Simulation summary

When C4Mg3O12Sn [#155] is calculated with r²SCAN, the G-modulus is 44.9 GPa, the Young's modulus is 118 GPa, the Poisson's coefficient ν is 0.31, the mass per unit volume is 3.43 g/cm^3, the K is 100 GPa and the elastic anisotropy index Aᵁ is 1.2.

We ran r²SCAN on Nb6RhSn [#200] and found that its G-modulus is 73.0 GPa, its Young's modulus is 194 GPa, its Poisson's coefficient ν is 0.33, its mass per unit volume is 9.08 g/cm^3, its K is 187 GPa and its elastic anisotropy index Aᵁ is 0.24.

When Ca3O12V5 [#15] is calculated with r2SCAN+U, the G-modulus is 62.3 GPa, the Young's modulus is 162 GPa, the Poisson's coefficient ν is 0.30, the mass per unit volume is 3.93 g/cm^3, the K is 134 GPa and the elastic anisotropy index Aᵁ is 0.15.

When Fe9HfTa2 [#166] is calculated with r²SCAN, the G-modulus is 102 GPa, the Young's modulus is 259 GPa, the Poisson's coefficient ν is 0.26, the mass per unit volume is 10.8 g/cm^3, the K is 182 GPa and the elastic anisotropy index Aᵁ is 0.12.